Within r2SCAN+rVV10 on rev-vdW-DF2 geometries, an ordered monolayer of C6H6O (R-OH → RO* + ½ H2, R = phenyl) on bare (111)-oriented rhodium surface (packing density 3.22 molecules/nm², 1 per supercell) (remark: this kind of calculation missed its lab check; such changes were mostly too negative) is found to have a work function change upon coating of -1.16 eV. Within r2SCAN, an In atom (bonded to 6 O; 3.65 Å from the defect) at interstitial H (charge -1; as a hydroxyl; nearest metals Ga at 2.4 Å, In at 2.8 Å, Zn at 2.9 Å, Zn at 3.0 Å and Ga at 3.6 Å) in amorphous In-Ga-Zn-O (In:Ga:Zn = 3:2:1) (remark: not checked against measurements; a learned potential made the glass; it may ionize in a larger cell; metals trap two of the electrons, and in HSE06 such forms are almost never as stable as charge +1; includes a lasting rearrangement of the glass; without the cell's charged background, about 0.2 eV higher per unit of positive charge; with the core hole its sign may differ) is found to have an initial-state In 1s core-level binding energy shift relative to the In average in the defect-free film of 0.16 eV and an In 1s binding energy shift in the initial-state approximation, relative to the same atom without the defect of 0.19 eV. rutile TiO₂ with 1 Bi_Ti and 1 H_i per 16-f.u. cell (stress-free P1 phase, most stable arrangement tested, ideal rutile frame with a ≤ b, single-domain state at fixed strain and 0 K) was studied in PBEsol (remark: the same calculation in r2SCAN+rVV10 missed its lab check; the rutile cell can't hold a distortion that may lower it; a very soft mode makes the permittivity uncertain along one axis; functionals disagree on how polar it is; the cell is polar, so this may be a frozen ferroelectric's response; undoped rutile TiO2 comes out much too soft), where its mean static dielectric constant ε0 equals 337, its a-axis static dielectric constant equals 179, its static εr along b equals 245 and its static relative permittivity along the c axis equals 590. Within HSE06, the Cu–La complex (Cuᵢ–La_Hf) in monoclinic hafnia (charge +1, spin 1/2, about C1 symmetry, nucleus: O with 1 Cu at 1.91 Å, 2 Hf at 2.06 to 2.17 Å and 1 La at 2.34 Å, 1.91 Å from the atom with the most spin) is found to have an isotropic hyperfine interaction with the oxygen-17 nucleus of -39.3 MHz, an electron–nuclear dipolar coupling constant T for ¹⁷O (A∥ = A_iso + 2T) of -15.7 MHz, an e²qQ/h for ¹⁷O of -4.10 MHz, an asymmetry parameter η of 0.56, a N↑ − N↓ in the atom's Voronoi cell of 0.086 electrons and an integrated s spin density inside the atomic PAW sphere of 0.005 electrons. Within LAK on r2SCAN geometries, a Ga atom (bonded to 5 O at 1.83 to 2.13 Å) in amorphous gallium zinc oxide with an atomic Ga:Zn ratio of 2:1 (quenched sample no. 7, free of defects) (remark: such values missed their lab check; a learned potential made the glass) is found to have a ⁷¹Ga quadrupolar coupling constant C_Q of 25.4 MHz. The reaction O-WCl4* + H2O + H2O → O-WCl3(OH)* + HCl + H2O (co-reactant's ligand exchange; following O-H* + WCl5 → O-WCl4* + HCl; the grafted W is bonded to one O and one OH of the surface) on silanol-terminated SiO₂(101) in the α-cristobalite structure, αOH = 4.9 OH/nm² (single silanols only) (1.63 nm² supercell) was studied in HSE06-D3(BJ)//r2SCAN+rVV10 with a ωB97M-V cluster correction (remark: not checked against measurements), where its co-adsorption energy of both molecules before reaction, negative if bound equals -2.07 eV, its reaction energy from separated reactants to separated products equals 0.07 eV, its reaction energy to the adsorbed product state, referenced to the separated reactants, before desorption equals -0.76 eV and its E_des (both gaseous products together) equals 0.83 eV. A surface Pd atom (bonded to H and 9 Pd; level with the adsorbate-free surface's top heavy atom; one of 2 alike) beside reacted SiH(NMe2)3 (split into C6H18N3Si (on Pd) and H (on Pd)) on bare (111)-oriented palladium surface (areal coverage of 0.95 per square nanometer) was studied in PBEsol ΔSCF on r2SCAN+rVV10 geometries (remark: its lab check passed, but had no case like this; other products may be lower), where its Pd 3d5/2 core-level binding energy (CLBE, Fermi-level reference, aligned to one measured peak) equals 335.08 eV and its Pd 3d5/2 BE shift from the substrate signal equals -0.01 eV. Within HSE06, the Nb–C complex (Nb_Zr–C_O) in m-zirconium dioxide (charge 0, spin 1/2, on the O site with 4 Zr at a mean 2.21 Å, about C1 symmetry, nucleus: Nb with 6 O at 1.94 to 2.33 Å and 1 C at 2.01 Å, part of the defect, 2.01 Å from the atom with the most spin) (remark: this charge is never the stable one) is found to have a N↑ − N↓ in the atom's Voronoi cell of -0.015 electrons, an integrated s spin density inside the atomic PAW sphere of -0.001 electrons, a local p-channel spin population (PAW-sphere projection) of -0.001 electrons and an atomic d spin population ρd (PAW sphere) of -0.020 electrons. Within PBE0-D3(BJ)//ωB97X-D3(BJ), the product complex (PC) for MoH(O)₂Cl + H₂ → MoH₂(O)₂ + HCl (protolysis, gas phase) (2S+1 = 1) (remark: not checked against measurements) is found to have a ΔH(298 K) relative to separated reactants of 107.8 kJ/mol. Within harmonic transition-state theory on rev-vdW-DF2, the reaction RuO(cymene)* → RuO* + cymene* on Ru(10-11) (cymene: p-cymene) (remark: this method missed its lab check on barriers; an adsorbate's ring lies on the surface, and has nearly left its metal; the barrier may be far too high, as the path may not begin at the reactant's lowest pose) is found to have a lg(k_fwd/s⁻¹) at 200 °C of 5.3, a lg(k_fwd/s⁻¹) at 300 °C of 6.7 and a lg(k_fwd/s⁻¹) at 400 °C of 7.7. Within r2SCAN+rVV10, the reaction CH2* → CH* + H* (decomposition of an adsorbed fragment; the group's H moves to a surface Ge atom that is two bonds from its site) bridging the two atoms of one dimer (Ge and Ge) on otherwise clean Si(001)-2×1 with a top layer of Ge (cell area 2.36 nm²) (remark: this method missed its lab check on barriers) is found to have an activation energy of 2.62 eV and a reverse activation energy of 1.40 eV. Within r2SCAN, the vacancy–Ag complex (V_Zn–Ag_Zn) in wurtzite zinc(II) oxide (space group P6₃mc, #186) (spin state with total moment 0 μB for defect charge -1 and 1 μB for defect charge -2) (remark: such values missed their lab check) is found to have a Franck–Condon energy EFC in final charge state -1, from the ground-state geometry of initial charge state -2 of 0.37 eV, a Huang-Rhys parameter for charge state -1, from the relaxed geometry of charge state -2 of 12, an accepting-mode phonon energy ħΩ for charge state -1, along the -1/-2 configuration coordinate of 18 meV, a Franck–Condon energy EFC in final charge state -2, from the ground-state geometry of initial charge state -1 of 0.43 eV, a Huang-Rhys parameter for charge state -2, from the relaxed geometry of charge state -1 of 15 and an accepting-mode phonon energy ħΩ for charge state -2, along the -1/-2 configuration coordinate of 19 meV.